Computed values

Task: estimate the PBEsol at r²SCAN's lattice result for N_O-V_O in tetragonal rutile tin dioxide (charge +1, Cs but nearly C2v symmetry).
Answer: average N–Sn bond length over 2 bonds to the defect N 1.978 Å

Q: What does PBEsol at r²SCAN's lattice give for N_O-V_O in α-tin monoxide (space group P4/nmm) (charge +1, C1 symmetry)?
A: The average N–Sn bond length over 2 bonds to the defect N is 2.151 Å.